First-principles data

tantalum tungsten boride Ta2WB2 (P4/mbm) by GGA-PBEsol => bulk modulus 308 GPa
Ge6SSe4Te (P3m1) by PET-OMat-S (machine-learned potential) => bulk modulus 34 GPa